compound; space group; system; theory; N(E) within ~0.4 eV of EF [states/eV per atom]
monoclinic La2ScZrAs4; P2/m, no. 10; neutral Va_Sc center, 32-atom cell; DFT-PBEsol; 0.294